First-principles data

Q: What does r2SCAN give for La1 Li1 Ni1 [P-62m]?
A: The shear modulus μ is 16 GPa and the modulus of elasticity is 43 GPa.

Q: What does r2SCAN give for L21 MnCo2As?
A: The shear modulus μ is 80 GPa and the modulus of elasticity is 212 GPa.

Task: estimate the PBEsol result for Al1 Ge1 Ta1 [Cmcm].
Answer: shear modulus μ 90 GPa and modulus of elasticity 223 GPa

Task: estimate the r2SCAN+rVV10 result for Cd1 O6 Sb2 [P2].
Answer: shear modulus μ 71 GPa and modulus of elasticity 187 GPa

Q: What does r2SCAN give for Be2 Ga1 N4 P1 [Pc]?
A: The shear modulus μ is 164 GPa and the modulus of elasticity is 394 GPa.

Task: estimate the r2SCAN+rVV10 result for Cd2 Li6 Se12 Si3 Zn1 [Pc].
Answer: shear modulus μ 16 GPa and modulus of elasticity 42 GPa

Task: estimate the r2SCAN+rVV10 result for Pb7GdTh7CmCl48 [P3].
Answer: shear modulus μ 8 GPa and modulus of elasticity 22 GPa

Task: estimate the r2SCAN result for GaAsSe [Pbam].
Answer: shear modulus μ 11 GPa and modulus of elasticity 27 GPa